{"formula": "LaAlTeO₆", "sg": "No. 149", "case": "temperature: 300", "xc": "r2SCAN meta-GGA", "LTC in the direction of easiest heat flow at 300 K from the phonon Boltzmann equation at the r2SCAN level [W/(m·K)]": 8.83, "direction-averaged phonon thermal conductivity of the isotopically pure crystal at 300 K from the Boltzmann transport equation with r2SCAN [W/(m·K)]": 8.35, "Γ_4ph/Γ_total of heat-carrying phonons at 300 K (r2SCAN, BTE) [%]": 3.7, "r2SCAN BTE mean free path Λ_50 at 50% thermal conductivity accumulation at 300 K [nm]": 29.8, "a-axis lattice thermal conductivity at 300 K (r2SCAN, phonon BTE) [W/(m·K)]": 8.83, "phonon thermal conductivity along b at 300 K from r²SCAN Boltzmann transport calculations [W/(m·K)]": 8.83}
{"formula": "LaNi₂P₂(001)", "sg": "No. 139", "case": "nonmagnetic calculation", "xc": "r2SCAN meta-GGA", "workfunction [eV]": 1.86}
{"formula": "Hf8C2O", "sg": "C2/m", "xc": "r2SCAN meta-GGA", "electron–phonon coupling constant times mean square phonon energy in r2SCAN [meV²]": 224, "Allen-Dynes logarithmic average frequency ω_ln calculated with the r2SCAN functional [meV]": 14.1}
{"formula": "kesterite-type copper magnesium tin selenide", "xc": "r2SCAN meta-GGA", "formation energy per atom [eV per atom]": -0.62}
{"formula": "Sr3YBi3", "sg": "P213", "case": "temperature: 300", "xc": "r²SCAN+rVV10", "LTC in the direction of easiest heat flow at 300 K from the phonon Boltzmann equation at the r2SCAN level [W/(m·K)]": 0.94, "direction-averaged phonon thermal conductivity of the isotopically pure crystal at 300 K from the Boltzmann transport equation with r2SCAN [W/(m·K)]": 0.94, "Γ_4ph/Γ_total of heat-carrying phonons at 300 K (r2SCAN, BTE) [%]": 8.5, "r2SCAN BTE mean free path Λ_50 at 50% thermal conductivity accumulation at 300 K [nm]": 16.5, "a-axis lattice thermal conductivity at 300 K (r2SCAN, phonon BTE) [W/(m·K)]": 0.94, "phonon thermal conductivity along b at 300 K from r²SCAN Boltzmann transport calculations [W/(m·K)]": 0.94}
{"formula": "rhodium orthovanadate", "sg": "No. 13", "xc": "r²SCAN+U", "formation energy per atom [eV per atom]": -1.75}
{"formula": "molybdic oxide-II", "xc": "full matrix elements in PBEsol, on HSE06's bands", "full-matrix-element hole mobility [cm² V⁻¹ s⁻¹]": 10}
{"formula": "lithium monoboride", "sg": "No. 194", "xc": "time-dependent LDA", "position of the main maximum of −Im(1/ε) in TD-DFT [eV]": 13.6}
{"formula": "Rb₇Hf₂Re₃O₁₂(BO₃)₄", "sg": "No. 2", "case": "nonmagnetic calculation", "xc": "r2SCAN meta-GGA", "density ρ [g/cm3]": 4.45, "energy of cohesion [eV per atom]": 5.78}
{"formula": "InV7O18", "sg": "R32", "case": "temperature: 300", "xc": "Boltzmann equation in PET-OMat, on a structure that the potential relaxed and DFT didn't", "remark": "without scattering by spins", "Tr(κ_L)/3 at 300 K (BTE, ML interatomic potential) [W/(m·K)]": 1.52, "κ_ph at 300 K along the most thermally conductive direction, from the BTE using a machine learning potential (MLP) [W/(m·K)]": 2.73, "smallest principal value of the MLIP-based BTE lattice thermal conductivity tensor at 300 K [W/(m·K)]": 0.91, "anisotropy factor κ_lat(max)/κ_lat(min) at T = 300 K from the BTE with MLIP force constants": 2.99, "average isotopically pure lattice thermal conductivity at 300 K (BTE, machine-learning potential) [W/(m·K)]": 1.52, "300 K lattice thermal conductivity (LTC) along a from the Peierls–Boltzmann equation using a machine-learned potential [W/(m·K)]": 0.91}
{"formula": "Y₃In₂Te₆(0001)", "sg": "No. 166", "xc": "r²SCAN+rVV10", "workfunction [eV]": 6.11}
{"formula": "SnBiSb₂", "sg": "No. 160", "xc": "r2SCAN meta-GGA", "formation energy per atom [eV per atom]": 0.03}